r2SCAN+rVV10 predicts that AlZn2AgTe4 (space group I-42m) has a G of 21.0 GPa, a Young modulus of 55.4 GPa, a Poisson's ratio of 0.32, a mass density of 5.52 g/cm3, a K of 51.3 GPa and a universal elastic anisotropy index of 0.74. r2SCAN shifted to the HSE06 gap gives InCdRbF6 (space group Imma) an E_onset (direct absorption, α = 1/μm) of 6.64 eV, a calculated optical absorption onset relative to E_g of 1.27 eV, an E_onset (direct absorption, α = 10/μm) of 7.23 eV, a direct contribution to the absorption coefficient at 589 nm of 0.00 per μm and an ideal solar cell efficiency η (thickness L = 0.5 μm, direct absorption) of 0.0 %. r2SCAN gives Ti12PtSn3 (space group Pmmm) a 5p orbital population per Sn atom (occupied states) of 3.3 and an E_F-referenced center of mass of the occupied Sn 5p partial DOS of -3.14 eV. r2SCAN gives Zn3Sm (space group Pnma) a G of 38.8 GPa, a Young modulus of 99.4 GPa, a Poisson's ratio of 0.28, a mass density of 7.69 g/cm3, a K of 75.0 GPa and a universal elastic anisotropy index of 0.44.